Calculated properties

GGA-PBEsol gives randomly placed F atoms on Ru sites in RuAl [Pm-3m] (11.8 per 100 lattice sites, or 24% of the Ru sites) (remark: the lattice partly rebuilt itself on relaxing) a N(EF) of 0.63 states/(eV atom).
PBEsol on rescaled r²SCAN geometries gives a suspended (110)-oriented film, 0.62 nm in thickness, of CoSi [P213, cubic] (12 atomic planes, Si termination top and bottom (termination plane 0.58 Å above the next Co/Si plane), top face covered by 3.7 Cl/nm² in an ordered layer) (remark: functionals differ widely on its moments) a N(EF) per atom of the conductor of 0.612 states/(eV atom).
r²SCAN on PBEsol geometries gives random substitution of tungsten by chromium in W [Im-3m, cubic] (25.0 for every 100 atomic sites of the perfect crystal) a N(EF) of 0.51 states/(eV atom).
LDA on PBEsol geometries predicts that random substitution of aluminum by sulfur in Al [Fm-3m, cubic] (12.0 for every 100 atomic sites of the perfect crystal) (remark: the lattice partly rebuilt itself on relaxing; a cell changed shape, which a film might not allow) has a N(EF) of 0.38 states/(eV atom).